Computed values

P substituting for Si at the coincidence interface of tetragonal MoSi2(110) with Si-terminated 3C-SiC(111), one impurity atom per 0.71 nm², near-coincidence match of 4:9 surface cells, in-plane rotation 0.1°, misfit accommodated by straining SiC -2% and -2.3%; RPBE (remark: the same calculation in r2SCAN missed its lab check; an idealized interface, with no sites tried inside the SiC); Rice-Wang change in the work of separation per solute atom (negative if embrittling) (solute on the MoSi2 fracture surface): 0.16 eV
Cu (Fm-3m), Mg_Cu at the (111) intrinsic stacking fault; r2SCAN (remark: this method missed its lab check); change in the fault energy per 1% of sites (estimated for a dilute random solution): -2.7 mJ/m²
amorphous In-Ga oxide (In:Ga = 1:1), O atom (bonded to 1 In and 2 Ga; 3.57 Å from the defect) at interstitial H (charge -1; as H on metal; nearest metals Ga at 1.7 Å, In at 2.0 Å, Ga at 2.7 Å, In at 3.3 Å and In at 3.3 Å); r2SCAN (remark: such values missed their lab check; a learned potential made the glass; usually not the lowest form at this charge); quadrupole coupling C_Q of ¹⁷O: 6.07 MHz; field-gradient asymmetry η: 0.35
the gas-phase dissociation Al(MeCp)Me⁻ (rearranged) → Al(MeCp) + CH3⁻; ωB97M-V//ωB97X-D3(BJ) (remark: not checked against measurements); dissociation energy at 0 K: 1.99 eV
gaseous OsOF, name: fluorooxoosmium; ωB97M-V//ωB97X-D3(BJ); change in the anion's energy on relaxing from the neutral's geometry: -0.02 eV
amorphous SiO2 with 4.1 OH per nm², Si atom (in C4H10OSi; bonded to O and C, and to 2 O of the surface) of the adsorbed product of the step O-H* + O-Si(nPr)(OMe)2* → (O)2Si(nPr)(OMe)* + MeOH (earlier: Si(nPr)(OMe)3 binds at O-H and loses OMe as MeOH), coverage 0.69 per nm²; r2SCAN ΔSCF on r2SCAN+rVV10 geometries (remark: not checked against measurements; one small patch, and a learned potential made the glass; the surface is metastable, as it has a lower form; the product may have lower forms); core-level Si 2p3/2 binding-energy shift (relative to Si bonded to 3 O and C in gaseous Si(nPr)(OMe)3): 1.01 eV; initial-state part of the Si 2p3/2 shift (relative to Si bonded to 3 O and C in gaseous Si(nPr)(OMe)3): 1.64 eV; final-state (screening) part of the Si 2p3/2 shift (relative to Si bonded to 3 O and C in gaseous Si(nPr)(OMe)3): -0.63 eV
Ir(111) surface with a 1/4 ML (2×2) oxygen overlayer in fcc hollow sites, Cl atom (in Cl5W; bonded to W, and to Ir of the surface; one of 2 alike) of reacted WCl6 (split into Cl5W (on Ir and O) and Cl (on Ir)), coverage 0.98 × 10¹⁴ cm⁻²; RPBE ΔSCF on r2SCAN+rVV10 geometries (remark: not checked against measurements; other products may be lower); core-level Cl 2p3/2 binding-energy shift (relative to Cl bonded to W in gaseous WCl6, after adding the adsorbate-free surface's work function): -1.85 eV
amorphous SiO2 capped with amorphous Al2O3, Si atom (bonded to 4 O at 1.59 to 1.65 Å; 1.9 Å into the amorphous SiO2 from the interface) in a stack; r2SCAN ΔSCF on HSE06 geometries (remark: atoms' shifts narrowly missed their lab check; one small model of the interface; the frozen core made Si's shifts 12% too large in test molecules); core-level Si 2p binding-energy shift (relative to the mean line inside the amorphous SiO2): -0.25 eV
gas-phase dissociative ionization e⁻ + Si(nBu)F3 → Si(nBu)F2⁺ + F + 2 e⁻; ωB97M-V//ωB97X-D3(BJ) (remark: not checked against measurements); thermochemical threshold energy at 0 K: 13.91 eV
dimer-reconstructed Si(100)-(2×1) surface with each dimer atom capped by one F, etch step (*Ge)2SiF2 → the surface without it + SiF2(g) (SiF2 leaving; once the site has reacted with 1 F2; Ge in place of three of the site's Si neighbours), 1.18 nm² supercell; RPBE//r2SCAN+rVV10 (remark: r2SCAN+rVV10 missed its lab check on barriers; a lower path may exist; no saddle was found); activation barrier: 1.50 eV; overall barrier (largest rise from any state to a later one, desorption included): 1.63 eV
CH adspecies on the Si termination of NiSi2(111); rev-vdW-DF2; net Bader charge on the adsorbate: -1.45 e; work function change on adsorption (one adsorbate per 1.15 nm²): 0.00 eV; highest harmonic wavenumber of the adsorbate: 3013 cm-1
Si2N2O (Cmc21), Cu-for-Si substitution (Cu(Si)), ground-state structure at each charge state q; DD-r2SCAN (remark: the supercell may bias an open shell's anisotropy; not checked against measurements); lowest principal value of the elastic dipole (positive if it expands the crystal) (charge -2, Fermi level at the valence band top): 9.2 eV; middle principal value of the elastic dipole (positive if it expands the crystal) (charge -2, Fermi level at the valence band top): 11.4 eV; highest principal value of the elastic dipole (positive if it expands the crystal) (charge -2, Fermi level at the valence band top): 19.1 eV